Relaxed structures from a DFT study of Au on Si's site at the 90° Shockley partial in Si (Fd-3m)

They can include metastable forms and reference structures, such as a clean host or a free molecule. Learned potentials proposed many of the starting structures, and made any amorphous part.

The defect in the dipole's cell (AuSi575, charge -1), relaxed in r2SCAN:
576
Lattice="18.8433 -18.9121 -0.0004 21.0148 18.9121 -0.0003 0 0 15.3992" pbc="T T T"
Si 23.084 -12.99 0.045
Si 18.671 -12.201 0.043
Si 25.256 -12.156 0.035
Si 11.95 -9.823 0.029
Si 14.179 -9.024 -0.001
Si 9.705 -5.784 0.046
Si 32.929 6.706 0.045
Si 28.493 9.868 0.026
Si 15.17 12.168 0.038
Si 21.755 12.21 0.041
Si 17.348 12.991 0.046
Si 23.97 12.998 0.049
Si 21.012 -16.151 0.109
Si 16.582 -15.348 0.104
Si 16.458 -12.988 0.052
Si 7.472 -6.649 0.051
Si 9.695 -3.369 0.067
Si 31.776 -2.877 0.138
Si 5.067 -2.746 0.111
Si 35.398 2.755 0.132
Si 8.647 2.899 0.128
Si 4.343 3.57 0.105
Si 17.253 15.339 0.106
Si 23.871 15.358 0.097
Si 19.425 16.158 0.109
Si 37.956 -0.397 0.203
Si 2.483 0.404 0.201
Au 30.625 3.387 0.153
Si 4.739 -0.391 0.265
Si 35.705 0.395 0.273
Si 9.089 0.62 0.533
Si 31.335 -0.598 0.559
Si 29.053 -0.6 1.403
Si 11.359 0.63 1.422
Si 15.742 -0.394 1.687
Si 22.408 -0.387 1.749
Si 18.004 0.396 1.748
Si 24.664 0.401 1.684
Si 26.37 -5.922 1.839
Si 26.431 -3.585 1.796
Si 13.147 -3.471 1.822
Si 19.897 -3.541 1.823
Si 28.643 -2.884 1.777
Si 15.448 -2.739 1.815
Si 22.131 -2.736 1.811
Si 18.28 2.745 1.811
Si 24.945 2.75 1.82
Si 11.775 2.911 1.782
Si 20.515 3.549 1.823
Si 27.234 3.467 1.784
Si 13.989 3.597 1.799
Si 14.053 5.936 1.839
Si 15.294 -9.838 1.926
Si 21.947 -9.843 1.916
Si 28.52 -9.796 1.862
Si 17.525 -9.054 1.917
Si 24.143 -9.036 1.905
Si 30.738 -6.786 1.858
Si 17.559 -6.69 1.873
Si 24.164 -6.693 1.862
Si 13.084 -5.851 1.877
Si 19.791 -5.9 1.864
Si 32.07 2.573 1.948
Si 27.347 5.849 1.856
Si 20.63 5.909 1.863
Si 29.608 6.629 1.904
Si 16.259 6.704 1.862
Si 22.864 6.699 1.87
Si 9.686 6.8 1.857
Si 16.282 9.047 1.906
Si 22.899 9.062 1.916
Si 11.904 9.81 1.862
Si 25.132 9.847 1.926
Si 18.48 9.85 1.917
Si 17.71 -16.142 2.04
Si 19.902 -15.348 2.028
Si 13.081 -13.022 1.963
Si 19.788 -12.992 1.974
Si 15.308 -12.212 1.966
Si 21.985 -12.197 1.964
Si 10.813 -9.022 1.952
Si 10.826 -6.618 1.959
Si 32.918 -5.982 1.969
Si 6.317 -5.883 1.982
Si 32.862 -3.652 2.045
Si 6.243 -3.511 2.023
Si 35.004 -2.785 2.044
Si 8.465 -2.647 2.03
Si 5.439 2.77 2.041
Si 34.222 3.511 2.046
Si 7.567 3.662 2.041
Si 7.508 5.994 1.967
Si 29.607 9.034 1.95
Si 18.444 12.203 1.967
Si 25.106 12.218 1.969
Si 20.641 13 1.974
Si 20.537 15.356 2.026
Si 22.733 16.151 2.031
Si 1.415 -0.4 2.121
Si 39.023 0.408 2.123
Si 34.651 -0.449 2.218
Si 5.805 0.423 2.214
Si 8.085 -0.31 2.393
Si 32.398 0.288 2.424
Si 12.372 -0.303 3.417
Si 28.051 0.32 3.403
Si 25.755 -0.393 3.581
Si 14.666 0.407 3.587
Si 29.644 -3.745 3.727
Si 16.549 -3.539 3.746
Si 23.203 -3.528 3.738
Si 18.81 -2.751 3.744
Si 25.425 -2.737 3.713
Si 12.023 -2.644 3.739
Si 19.078 -0.4 3.68
Si 21.332 0.407 3.68
Si 28.396 2.665 3.694
Si 14.995 2.75 3.716
Si 21.595 2.759 3.748
Si 17.216 3.54 3.74
Si 23.852 3.545 3.749
Si 10.772 3.76 3.732
Si 18.64 -9.839 3.846
Si 25.226 -9.823 3.834
Si 14.167 -9.05 3.846
Si 20.854 -9.046 3.836
Si 27.422 -9.048 3.789
Si 14.196 -6.668 3.806
Si 20.886 -6.688 3.793
Si 27.425 -6.729 3.768
Si 29.643 -6.049 3.77
Si 16.45 -5.902 3.792
Si 23.1 -5.884 3.782
Si 30.74 3.366 3.815
Si 30.72 5.786 3.847
Si 17.324 5.897 3.783
Si 23.974 5.908 3.788
Si 10.779 6.065 3.77
Si 12.998 6.742 3.769
Si 19.539 6.698 3.793
Si 26.235 6.669 3.788
Si 13.002 9.062 3.79
Si 19.572 9.056 3.837
Si 26.258 9.052 3.844
Si 15.199 9.835 3.836
Si 21.788 9.849 3.846
Si 16.456 -12.987 3.898
Si 23.083 -12.99 3.896
Si 18.67 -12.199 3.891
Si 25.256 -12.157 3.886
Si 11.928 -9.853 3.875
Si 7.473 -6.653 3.902
Si 9.705 -5.786 3.896
Si 9.694 -3.37 3.918
Si 32.949 6.657 3.887
Si 28.496 9.86 3.874
Si 15.17 12.169 3.889
Si 21.755 12.21 3.893
Si 17.346 12.993 3.901
Si 23.97 12.998 3.9
Si 23.871 15.358 3.948
Si 21.012 -16.151 3.962
Si 16.581 -15.346 3.962
Si 31.776 -2.9 3.985
Si 5.066 -2.746 3.962
Si 35.396 2.757 3.976
Si 8.647 2.899 3.978
Si 4.343 3.57 3.956
Si 17.249 15.342 3.964
Si 19.422 16.159 3.96
Si 4.739 -0.391 4.116
Si 37.954 -0.396 4.056
Si 2.483 0.404 4.053
Si 35.7 0.397 4.118
Si 31.34 -0.625 4.394
Si 9.088 0.62 4.383
Si 29.062 -0.611 5.263
Si 11.358 0.63 5.271
Si 15.741 -0.396 5.536
Si 24.681 0.406 5.532
Si 26.433 -3.582 5.647
Si 28.648 -2.894 5.628
Si 22.417 -0.384 5.596
Si 18.002 0.395 5.598
Si 11.773 2.911 5.631
Si 13.986 3.598 5.647
Si 28.521 -9.795 5.712
Si 30.738 -6.783 5.708
Si 17.559 -6.691 5.722
Si 24.166 -6.691 5.711
Si 13.083 -5.855 5.726
Si 19.792 -5.899 5.713
Si 26.372 -5.921 5.689
Si 13.146 -3.474 5.671
Si 19.901 -3.54 5.671
Si 15.446 -2.741 5.665
Si 22.137 -2.734 5.66
Si 18.279 2.744 5.663
Si 24.979 2.751 5.657
Si 20.514 3.549 5.676
Si 27.288 3.479 5.651
Si 14.052 5.936 5.689
Si 20.633 5.908 5.712
Si 27.343 5.859 5.715
Si 16.258 6.705 5.712
Si 22.868 6.698 5.719
Si 9.687 6.801 5.707
Si 11.904 9.813 5.712
Si 13.088 -13.019 5.825
Si 19.786 -12.991 5.823
Si 15.315 -12.211 5.817
Si 21.984 -12.196 5.814
Si 15.292 -9.839 5.777
Si 21.948 -9.841 5.766
Si 17.524 -9.055 5.766
Si 10.814 -9.03 5.802
Si 24.144 -9.034 5.754
Si 10.826 -6.624 5.807
Si 32.918 -5.982 5.821
Si 6.318 -5.884 5.831
Si 7.509 5.995 5.817
Si 29.605 6.613 5.78
Si 16.281 9.049 5.757
Si 29.611 9.024 5.795
Si 22.9 9.062 5.765
Si 25.134 9.844 5.774
Si 18.478 9.851 5.768
Si 18.443 12.204 5.819
Si 25.108 12.216 5.818
Si 20.639 13.003 5.824
Si 17.707 -16.14 5.894
Si 19.901 -15.346 5.882
Si 32.857 -3.652 5.901
Si 6.243 -3.512 5.873
Si 34.986 -2.76 5.892
Si 8.464 -2.647 5.879
Si 31.957 2.658 5.854
Si 5.441 2.771 5.891
Si 34.182 3.519 5.87
Si 7.569 3.664 5.891
Si 20.534 15.358 5.877
Si 22.731 16.152 5.881
Si 1.413 -0.399 5.972
Si 39.02 0.41 5.974
Si 34.623 -0.412 6.064
Si 5.806 0.425 6.064
Si 8.085 -0.31 6.243
Si 32.342 0.326 6.247
Si 12.371 -0.304 7.266
Si 28.054 0.317 7.266
Si 25.757 -0.392 7.436
Si 14.664 0.406 7.435
Si 19.083 -0.399 7.528
Si 21.34 0.408 7.527
Si 27.424 -9.044 7.639
Si 20.885 -6.688 7.642
Si 27.428 -6.724 7.619
Si 29.646 -6.044 7.621
Si 16.451 -5.902 7.642
Si 23.1 -5.884 7.632
Si 29.651 -3.737 7.583
Si 16.551 -3.539 7.595
Si 23.205 -3.527 7.589
Si 18.813 -2.75 7.592
Si 25.428 -2.736 7.565
Si 12.022 -2.646 7.587
Si 14.99 2.75 7.564
Si 28.398 2.661 7.587
Si 21.611 2.76 7.591
Si 17.21 3.54 7.587
Si 23.878 3.545 7.592
Si 10.773 3.76 7.582
Si 17.323 5.897 7.631
Si 23.976 5.909 7.639
Si 10.78 6.065 7.62
Si 12.998 6.743 7.618
Si 19.539 6.699 7.641
Si 26.233 6.671 7.65
Si 13.002 9.063 7.639
Si 23.085 -12.989 7.745
Si 18.669 -12.201 7.742
Si 25.257 -12.154 7.735
Si 11.928 -9.852 7.73
Si 18.638 -9.841 7.696
Si 25.228 -9.821 7.684
Si 14.167 -9.05 7.698
Si 20.853 -9.047 7.685
Si 7.475 -6.659 7.747
Si 14.197 -6.668 7.656
Si 9.705 -5.789 7.744
Si 30.716 5.796 7.737
Si 32.949 6.66 7.749
Si 19.572 9.056 7.686
Si 26.258 9.053 7.695
Si 15.199 9.837 7.687
Si 21.787 9.851 7.694
Si 28.499 9.85 7.723
Si 15.168 12.171 7.742
Si 21.754 12.211 7.741
Si 17.342 13.003 7.748
Si 23.969 12.999 7.748
Si 21.015 -16.149 7.811
Si 16.549 -15.349 7.803
Si 16.453 -12.988 7.751
Si 9.694 -3.372 7.766
Si 31.777 -2.876 7.836
Si 5.064 -2.742 7.809
Si 35.347 2.758 7.823
Si 8.648 2.899 7.828
Si 30.729 3.381 7.778
Si 4.346 3.571 7.806
Si 17.239 15.356 7.809
Si 23.87 15.359 7.797
Si 19.416 16.163 7.809
Si 37.943 -0.391 7.903
Si 2.483 0.406 7.901
Si 4.739 -0.388 7.964
Si 35.682 0.402 7.972
Si 31.337 -0.595 8.248
Si 9.089 0.621 8.232
Si 29.062 -0.609 9.129
Si 11.359 0.63 9.121
Si 15.741 -0.395 9.384
Si 22.416 -0.384 9.447
Si 18.002 0.395 9.444
Si 24.681 0.406 9.388
Si 26.372 -5.919 9.539
Si 26.434 -3.581 9.5
Si 13.147 -3.473 9.52
Si 19.901 -3.539 9.521
Si 28.649 -2.893 9.485
Si 15.447 -2.741 9.513
Si 22.138 -2.733 9.51
Si 18.277 2.745 9.504
Si 24.975 2.752 9.517
Si 11.774 2.912 9.481
Si 20.51 3.549 9.512
Si 27.283 3.482 9.532
Si 13.987 3.598 9.498
Si 14.053 5.936 9.538
Si 15.293 -9.837 9.63
Si 21.948 -9.841 9.615
Si 28.522 -9.794 9.561
Si 17.525 -9.054 9.616
Si 24.144 -9.034 9.604
Si 30.739 -6.782 9.559
Si 17.559 -6.69 9.572
Si 24.167 -6.69 9.562
Si 13.083 -5.854 9.576
Si 19.792 -5.899 9.562
Si 20.631 5.908 9.559
Si 27.34 5.863 9.578
Si 16.259 6.704 9.561
Si 22.865 6.7 9.568
Si 9.687 6.802 9.557
Si 16.282 9.048 9.606
Si 22.899 9.063 9.612
Si 11.905 9.813 9.562
Si 25.131 9.847 9.624
Si 18.478 9.854 9.615
Si 17.695 -16.14 9.733
Si 19.893 -15.347 9.724
Si 13.087 -13.013 9.689
Si 19.787 -12.991 9.673
Si 15.316 -12.209 9.671
Si 21.985 -12.196 9.663
Si 10.814 -9.027 9.658
Si 10.826 -6.621 9.658
Si 32.916 -5.973 9.671
Si 6.315 -5.876 9.672
Si 6.242 -3.507 9.716
Si 34.985 -2.755 9.747
Si 8.465 -2.646 9.727
Si 5.443 2.771 9.74
Si 34.176 3.526 9.746
Si 7.57 3.664 9.741
Si 7.509 5.995 9.666
Si 29.6 6.625 9.659
Si 29.609 9.034 9.655
Si 18.441 12.208 9.664
Si 25.107 12.219 9.665
Si 20.639 13.004 9.672
Si 20.533 15.36 9.725
Si 22.73 16.153 9.729
Si 32.852 -3.639 9.754
Si 1.41 -0.398 9.819
Si 39.016 0.412 9.821
Si 31.951 2.67 9.799
Si 34.617 -0.407 9.925
Si 5.807 0.424 9.913
Si 8.086 -0.309 10.091
Si 32.334 0.327 10.121
Si 12.373 -0.302 11.115
Si 28.05 0.321 11.129
Si 25.753 -0.392 11.292
Si 14.667 0.407 11.284
Si 29.651 -3.739 11.438
Si 16.55 -3.538 11.444
Si 23.204 -3.527 11.439
Si 18.81 -2.75 11.44
Si 25.426 -2.736 11.418
Si 12.024 -2.643 11.437
Si 19.078 -0.399 11.375
Si 21.331 0.407 11.375
Si 14.995 2.751 11.413
Si 21.589 2.76 11.431
Si 17.217 3.54 11.436
Si 23.841 3.548 11.432
Si 10.773 3.76 11.432
Si 18.64 -9.839 11.546
Si 25.227 -9.822 11.533
Si 20.854 -9.046 11.535
Si 27.424 -9.045 11.488
Si 14.197 -6.665 11.506
Si 20.886 -6.688 11.492
Si 27.428 -6.725 11.469
Si 29.647 -6.045 11.472
Si 16.451 -5.9 11.491
Si 23.1 -5.884 11.481
Si 28.383 2.665 11.476
Si 17.324 5.896 11.48
Si 23.969 5.911 11.487
Si 10.78 6.065 11.47
Si 12.998 6.743 11.468
Si 19.539 6.698 11.489
Si 26.227 6.676 11.509
Si 13.002 9.063 11.489
Si 19.573 9.056 11.533
Si 26.255 9.06 11.544
Si 15.199 9.837 11.535
Si 21.787 9.85 11.544
Si 16.457 -12.985 11.603
Si 23.084 -12.989 11.594
Si 18.672 -12.2 11.591
Si 25.256 -12.155 11.585
Si 11.929 -9.846 11.585
Si 14.168 -9.046 11.55
Si 7.469 -6.637 11.589
Si 9.705 -5.781 11.593
Si 9.695 -3.367 11.615
Si 30.709 5.816 11.619
Si 32.948 6.666 11.611
Si 28.487 9.885 11.565
Si 15.169 12.171 11.588
Si 21.755 12.211 11.59
Si 17.343 13 11.596
Si 23.97 12.999 11.597
Si 23.871 15.359 11.645
Si 21.012 -16.15 11.656
Si 16.563 -15.346 11.654
Si 31.775 -2.869 11.695
Si 5.066 -2.746 11.658
Si 2.483 0.404 11.749
Si 35.367 2.76 11.677
Si 8.648 2.899 11.678
Si 30.714 3.401 11.736
Si 4.343 3.57 11.653
Si 17.243 15.352 11.658
Si 19.419 16.162 11.659
Si 4.739 -0.39 11.813
Si 37.947 -0.392 11.753
Si 35.689 0.402 11.826
Si 31.329 -0.587 12.121
Si 9.09 0.621 12.082
Si 29.045 -0.609 12.997
Si 11.36 0.63 12.971
Si 15.743 -0.393 13.234
Si 24.664 0.404 13.239
Si 28.644 -2.895 13.335
Si 22.407 -0.386 13.293
Si 18.004 0.396 13.296
Si 24.931 2.755 13.345
Si 11.775 2.911 13.331
Si 13.989 3.597 13.347
Si 28.521 -9.795 13.411
Si 30.739 -6.784 13.409
Si 17.56 -6.688 13.422
Si 24.164 -6.693 13.411
Si 19.792 -5.899 13.412
Si 26.37 -5.923 13.389
Si 13.086 -5.847 13.426
Si 26.429 -3.586 13.352
Si 13.149 -3.468 13.369
Si 19.897 -3.54 13.37
Si 15.449 -2.738 13.363
Si 22.131 -2.736 13.359
Si 18.28 2.745 13.358
Si 20.514 3.55 13.368
Si 27.209 3.476 13.386
Si 14.053 5.936 13.388
Si 20.63 5.909 13.41
Si 27.342 5.861 13.427
Si 16.259 6.704 13.411
Si 22.863 6.7 13.419
Si 9.686 6.801 13.407
Si 11.904 9.812 13.412
Si 13.094 -13 13.548
Si 19.788 -12.992 13.523
Si 15.32 -12.203 13.521
Si 21.985 -12.197 13.513
Si 15.298 -9.832 13.48
Si 21.947 -9.843 13.465
Si 17.528 -9.051 13.465
Si 10.813 -9.013 13.508
Si 24.143 -9.036 13.453
Si 10.828 -6.613 13.506
Si 32.918 -5.979 13.519
Si 6.317 -5.881 13.529
Si 7.508 5.994 13.516
Si 29.586 6.692 13.511
Si 16.282 9.048 13.454
Si 22.899 9.063 13.463
Si 29.596 9.074 13.484
Si 25.131 9.849 13.475
Si 18.48 9.85 13.464
Si 18.444 12.203 13.512
Si 25.106 12.22 13.516
Si 20.641 13.001 13.522
Si 17.708 -16.142 13.583
Si 19.901 -15.347 13.573
Si 32.857 -3.648 13.602
Si 6.243 -3.511 13.571
Si 34.992 -2.768 13.598
Si 8.465 -2.646 13.578
Si 5.44 2.77 13.589
Si 34.209 3.536 13.606
Si 7.568 3.663 13.59
Si 20.537 15.357 13.573
Si 22.733 16.152 13.579
Si 1.414 -0.4 13.668
Si 39.022 0.409 13.67
Si 32.018 2.666 13.726
Si 34.632 -0.424 13.775
Si 5.805 0.423 13.762
Si 8.085 -0.309 13.941
Si 32.364 0.321 13.986
Si 12.373 -0.303 14.966
Si 27.974 0.312 14.971
Si 25.721 -0.434 15.137
Si 14.667 0.407 15.135
Si 19.082 -0.396 15.228
Si 21.335 0.41 15.228
Si 27.423 -9.047 15.338
Si 20.878 -6.696 15.342
Si 27.426 -6.727 15.319
Si 29.644 -6.047 15.322
Si 16.458 -5.89 15.342
Si 23.089 -5.897 15.331
Si 29.652 -3.743 15.285
Si 16.555 -3.531 15.295
Si 23.184 -3.547 15.289
Si 25.397 -2.762 15.266
Si 18.814 -2.746 15.292
Si 12.024 -2.644 15.288
Si 28.334 2.624 15.252
Si 14.995 2.75 15.264
Si 21.598 2.762 15.292
Si 17.217 3.54 15.288
Si 23.854 3.547 15.293
Si 10.773 3.759 15.282
Si 17.324 5.896 15.331
Si 23.969 5.91 15.339
Si 10.78 6.064 15.32
Si 12.998 6.741 15.318
Si 19.539 6.698 15.341
Si 26.224 6.677 15.349
Si 13.002 9.061 15.339
Si 18.637 -9.842 15.396
Si 25.226 -9.823 15.384
Si 20.85 -9.052 15.385
Si 14.208 -6.65 15.355
Si 30.733 5.82 15.373
Si 19.573 9.056 15.385
Si 26.256 9.058 15.395
Si 15.199 9.835 15.385
Si 21.788 9.85 15.395
